compound; space group; system; theory; remark; result
Lu3AlO6; Cmc21; at 300 K; r²SCAN; -; "phonon thermal conductivity in the a direction inside one 100 nm grain 3.2 W/(m·K); lattice thermal conductivity along the b axis within a single 100 nm grain 2.8 W/(m·K); phonon thermal conductivity in the c direction inside one 100 nm grain 4.3 W/(m·K)"
NbFeS5; P21/m; -; r2SCAN+rVV10; -; "rms displacement of Fe along the a axis at 298 K 0.117 angstrom; square root of the b-axis mean-square displacement of Fe at 298 K 0.097 angstrom; root mean square atomic displacement (Fe, ∥ c, 298 K) 0.104 angstrom; rms displacement of Nb along the a axis at 298 K 0.086 angstrom; square root of the b-axis mean-square displacement of Nb at 298 K 0.068 angstrom; root mean square atomic displacement (Nb, ∥ c, 298 K) 0.086 angstrom"
KBS2; R-3c; holes in the valence band; r2SCAN with spin–orbit coupling; -; "thermoelectric power at 900 K and a carrier density of 1e+18 cm⁻³ 691 μV K⁻¹; thermoelectric power at 900 K and a carrier density of 1e+19 cm⁻³ 493 μV K⁻¹; thermoelectric power at 900 K and a carrier density of 1e+20 cm⁻³ 297 μV K⁻¹; thermoelectric power at 900 K and a carrier density of 1e+21 cm⁻³ 113 μV K⁻¹"
half-Heusler TiIrAs; F-43m; -; r²SCAN; -; ΔH_f -0.97 eV/atom
MnAl2O4; Imma; at 300 K; r2SCAN+U; -; "median phonon MFP for thermal transport 76 nm; median group velocity of heat-carrying phonons 4.6 km s⁻¹; median lifetime of heat-carrying phonons 14 ps"
ScRhTe; F-43m; holes; r2SCAN with spin–orbit coupling; The undoped crystal's own electrons and holes change the coefficient by 10 μV/K or more up to 10¹⁹ per cm³ at 900 K, and the second set's often at heavier doping and lower temperature too. Those values hang on the gap, and on giving electrons and holes the same relaxation time. r2SCAN usually makes a gap too narrow. HSE06 gives these bands a gap of 0.91 eV; "thermoelectric power at 300 K and a carrier density of 1e+18 cm⁻³ 416 μV K⁻¹; thermoelectric power at 300 K and a carrier density of 1e+19 cm⁻³ 227 μV K⁻¹; thermoelectric power at 300 K and a carrier density of 1e+20 cm⁻³ 90 μV K⁻¹; thermoelectric power at 300 K and a carrier density of 1e+21 cm⁻³ 33 μV K⁻¹"
ZnMg2P2; P3m1; holes in the valence band; r2SCAN with spin–orbit coupling; -; "maximum PF/τ at 300 K 9.7 ×10¹⁰ W/(m K² s); maximum PF/τ at 600 K 32 ×10¹⁰ W/(m K² s); maximum PF/τ at 900 K 58 ×10¹⁰ W/(m K² s)"
Rb2SiAs2; Ibam; -; r2SCAN+rVV10; -; "F_vib(50 K) 27 meV atom⁻¹; F_vib(100 K) 20 meV atom⁻¹; F_vib(200 K) -6 meV atom⁻¹; F_vib(298 K) -43 meV atom⁻¹; F_vib(600 K) -200 meV atom⁻¹; F_vib(1000 K) -467 meV atom⁻¹"
CdMgTe2; P-4m2; -; HSE; -; "optical permittivity ε_opt 5.90; index of refraction 2.43; n_max − n_min 0.012; sub-bandgap reflectance 0.174; electronic polarizability 20.1 Å³ per formula unit"
MgAl2SiN4; I-42m; -; r²SCAN; -; calculated band gap 3.81 eV
TiVO4; Pmn21; -; r2SCAN+U; -; calculated band gap of the nonpolar reference structure 0.38 eV
AlSiCN; P3m1; electrons in the conduction band; HSE06 with spin–orbit coupling; -; "maximum PF/τ at 300 K 21 ×10¹⁰ W/(m K² s); maximum PF/τ at 600 K 57 ×10¹⁰ W/(m K² s); maximum PF/τ at 900 K 100 ×10¹⁰ W/(m K² s)"
IrCs4O4; C2/m; T = 300 K; r²SCAN; -; "median phonon MFP for thermal transport 8.3 nm; median group velocity of heat-carrying phonons 1.4 km s⁻¹; median lifetime of heat-carrying phonons 5.6 ps"
SnY3C; Pm-3m; -; r²SCAN; without LO-TO splitting; highest optical phonon frequency at Γ 411 cm⁻¹
IrS4; P21/c; T = 600 K; r2SCAN+rVV10; "metallic, and in good metals electrons carry most of the heat; the lattice part leaves out scattering by electrons, so may be too high"; "κ_L along a 2.9 W/(m·K); lattice thermal conductivity along the b axis 8.2 W/(m·K); LTC along the c-axis 9.9 W/(m·K)"
As5Te7I; Cm; electrons in the conduction band; HSE06 with spin–orbit coupling; -; "maximum PF/τ at 300 K 12 ×10¹⁰ W/(m K² s); maximum PF/τ at 600 K 26 ×10¹⁰ W/(m K² s); maximum PF/τ at 900 K 38 ×10¹⁰ W/(m K² s)"
CaSr2P4; Fdd2; T = 600 K; r2SCAN+rVV10; -; "phonon thermal conductivity in the a direction inside one 100 nm grain 0.97 W/(m·K); lattice thermal conductivity along the b axis within a single 100 nm grain 0.78 W/(m·K); phonon thermal conductivity in the c direction inside one 100 nm grain 0.99 W/(m·K)"
Cu2InAlS4; I-4; -; r²SCAN; -; "F_vib(50 K) 40 meV atom⁻¹; F_vib(100 K) 37 meV atom⁻¹; F_vib(200 K) 20 meV atom⁻¹; F_vib(298 K) -6 meV atom⁻¹; F_vib(600 K) -128 meV atom⁻¹; F_vib(1000 K) -348 meV atom⁻¹"
SrCd2Sb2; P-3m1; -; r2SCAN with spin–orbit coupling; The undoped crystal's own electrons and holes change the coefficient by 10 μV/K or more up to 10¹⁸ per cm³ at 300 K, up to 10¹⁹ at 600 K and up to 10¹⁹ at 900 K, and the second set's often at heavier doping and lower temperature too. Those values, of which some even have their sign reversed, hang on the gap, and on giving electrons and holes the same relaxation time. r2SCAN usually makes a gap too narrow. HSE06 gives these bands a gap of 0.40 eV; "undoped Seebeck coefficient at 300 K -154 μV K⁻¹; undoped Seebeck coefficient at 600 K -125 μV K⁻¹; undoped Seebeck coefficient at 900 K -94 μV K⁻¹"
NiGeF6; P-31c; T = 600 K; r2SCAN+U; -; "50% thermal conductivity accumulation frequency at 100 nm grain size 78 cm⁻¹; 90% thermal conductivity accumulation frequency at 100 nm grain size 205 cm⁻¹"
Tb(HCO2)3; R3m; holes in the valence band; HSE; -; "thermoelectric power at 900 K and a carrier density of 1e+18 cm⁻³ 860 μV K⁻¹; thermoelectric power at 900 K and a carrier density of 1e+19 cm⁻³ 662 μV K⁻¹; thermoelectric power at 900 K and a carrier density of 1e+20 cm⁻³ 464 μV K⁻¹; thermoelectric power at 900 K and a carrier density of 1e+21 cm⁻³ 263 μV K⁻¹"
LaKP2S6; P21/c; T = 300 K; r²SCAN; -; "v_median of heat carriers along the axis of largest κ 2.0 km s⁻¹; median lifetime of heat-carrying phonons along the direction of highest thermal conductivity 8.2 ps"
Bi2BaO4; R-3m; electrons in the conduction band; r2SCAN with spin–orbit coupling; -; "thermoelectric power at 900 K and a carrier density of 1e+18 cm⁻³ -804 μV K⁻¹; thermoelectric power at 900 K and a carrier density of 1e+19 cm⁻³ -606 μV K⁻¹; thermoelectric power at 900 K and a carrier density of 1e+20 cm⁻³ -408 μV K⁻¹; thermoelectric power at 900 K and a carrier density of 1e+21 cm⁻³ -207 μV K⁻¹"
monoclinic MnCuO2; -; -; r2SCAN+U and HSE06; -; static ε_r 9.5
Rb3HSe2O8; C2/c; electrons in the conduction band; HSE06 with spin–orbit coupling; -; "thermoelectric power at 300 K and a carrier density of 1e+18 cm⁻³ -411 μV K⁻¹; thermoelectric power at 300 K and a carrier density of 1e+19 cm⁻³ -219 μV K⁻¹; thermoelectric power at 300 K and a carrier density of 1e+20 cm⁻³ -73 μV K⁻¹"
Fe2RbSe3; Cmcm; -; r2SCAN+rVV10; -; "one-dimensional rms displacement of Rb atoms at 0 K 0.058 angstrom; one-dimensional rms displacement of Fe atoms at 0 K 0.047 angstrom; one-dimensional rms displacement of Se atoms at 0 K 0.049 angstrom"
CuY3GeSe7; P63; T = 600 K; r²SCAN; -; "lattice thermal conductivity 0.80 W/(m·K); lattice contribution to thermal conductivity in the isotopically pure limit 0.81 W/(m·K); lattice thermal conductivity including grain-boundary scattering (100 nm grains) 0.72 W/(m·K); lattice thermal diffusivity (D_lat) 0.46 mm²/s; volumetric heat capacity at constant volume 1.74 MJ/(m³ K); C_v-weighted anharmonic phonon linewidth as % of frequency 5.6"
CaCu5-type Pt5Nd; -; -; r²SCAN; -; "relative increase in electrical resistivity with temperature at 300 K 0.34 % per K; ρ(77 K) 4.8 μΩ-cm; lowest 8 nm nanowire resistivity among the three axes at 300 K 20 μΩ-cm; current-weighted average electron MFP ⟨ℓ⟩ at 300 K 4.7 nm; Drude momentum relaxation time at 300 K 8.0 fs; electronic part of the thermal conductivity at 300 K derived from the electrical resistivity via the W–F law 33 W/(m·K)"
Cs2Ba2C3O9; I213; -; r²SCAN; signs depend on the cell's orientation; ionic contribution to the clamped EO tensor element r41 -0.36 pm/V
V2Mg3O8; Cmce; -; r²SCAN; -; "mean linear thermal expansivity at 100 K 2.5 ×10⁻⁶ K⁻¹; mean linear thermal expansivity at 200 K 6.3 ×10⁻⁶ K⁻¹; mean linear thermal expansivity at 300 K 8.2 ×10⁻⁶ K⁻¹; mean linear thermal expansivity at 400 K 9.2 ×10⁻⁶ K⁻¹; mean linear thermal expansivity at 500 K 9.8 ×10⁻⁶ K⁻¹; mean linear thermal expansivity at 700 K 10.4 ×10⁻⁶ K⁻¹"
6H-perovskite Ru2EuBa3O9; -; T = 300 K; r²SCAN; -; "50% thermal conductivity accumulation frequency 65 cm⁻¹; 90% thermal conductivity accumulation frequency 210 cm⁻¹"
AgAuS; P21/m; holes; r2SCAN with spin–orbit coupling; The undoped crystal's own electrons and holes change the coefficient by 10 μV/K or more up to 10¹⁸ per cm³ at 600 K and up to 10¹⁹ at 900 K, and the second set's often at heavier doping and lower temperature too. Those values, of which some even have their sign reversed, hang on the gap, and on giving electrons and holes the same relaxation time. r2SCAN usually makes a gap too narrow. HSE06 gives these bands a gap of 0.75 eV; maximum power factor per unit relaxation time (PF/τ) for Seebeck magnitudes ≥ 100 μV/K at 900 K 36 ×10¹⁰ W/(m K² s)